DFT results

amorphous In-Ga-Zn oxide (In:Ga:Zn = 1:4:1), O atom (bonded to 2 Ga and 1 Zn; 3.32 Å from the defect) at interstitial H (charge -1; as a hydroxyl; nearest metals Ga at 2.5 Å, In at 2.7 Å, In at 2.8 Å, In at 3.2 Å and Ga at 3.2 Å) by HSE06 on r2SCAN geometries (remark: such values missed their lab check; a learned potential made the glass; metals trap two of the electrons, and in HSE06 such forms are almost never as stable as charge +1) -> ¹⁷O quadrupole coupling constant (C_Q) 4.05 MHz
non-crystalline In-Zn oxide of metal composition In:Zn = 1:5, O atom (bonded to 4 Zn; 2.01 Å from the defect) at interstitial H (charge +1; as a hydroxyl; nearest metals In at 2.5 Å, Zn at 2.5 Å, Zn at 2.6 Å, Zn at 2.8 Å and Zn at 2.8 Å) by DFT (r2SCAN) (remark: such values missed their lab check; a learned potential made the glass; includes a lasting rearrangement of the glass) -> ¹⁷O quadrupole coupling constant (C_Q) -2.21 MHz, asymmetry parameter η of the electric field gradient tensor 0.45
non-crystalline Ga-Zn oxide of metal composition Ga:Zn = 2:1, O atom (bonded to 2 Ga and 1 Zn; 3.06 Å from the defect) at interstitial H (charge -1; as a hydroxyl; nearest metals Ga at 2.4 Å, Zn at 2.5 Å, Zn at 2.7 Å, Ga at 3.2 Å and Ga at 3.2 Å) by LAK on r2SCAN geometries (remark: such values missed their lab check; a learned potential made the glass; metals trap two of the electrons) -> ¹⁷O quadrupole coupling constant (C_Q) 4.19 MHz
a-InGaZnO (In:Ga:Zn = 1:2:1), O atom (bonded to 3 Ga at 1.84 to 1.98 Å), defect-free, quenched sample 5 by r2SCAN with semicore states (remark: such values missed their lab check; a learned potential made the glass) -> ¹⁷O quadrupole coupling constant (C_Q) 5.66 MHz